Computed values

a-Al₂O₃ with F coverage of 7.2 nm⁻², surface Al atom (bonded to 2 F and O, and to C of the adsorbate; level with the adsorbate-free surface's top heavy atom) beside reacted InMe3 (split into C2H6In (on F) and CH3 (on Al)), θ = 0.90 nm⁻² | r2SCAN+rVV10 (remark: one small patch, and a learned potential made the glass; the surface is metastable, as it has a lower form; other products may be lower) | length of the shortest aluminum–fluorine bond 1.73 angstrom | max. Al-F bond distance 1.79 angstrom | bonded Al–O distance 1.75 angstrom | substrate–adsorbate bond distance d(Al–C) 1.94 angstrom